{"formula": "zincblende GaSb", "case": "missing Sb atom, charge -1, atom: Ga with 3 Sb at 2.71 to 2.96 Å and 1 Ga at 2.84 Å, 2.1 Å from the defect", "xc": "r2SCAN ΔSCF", "remark": "such values missed their lab check, which had only other elements; metastable, as the same atoms form a lower defect; one k-point can split like atoms by about 0.3 eV", "initial-state component of the gallium 2p XPS chemical shift, referenced to the defect-free host [eV]": -0.20}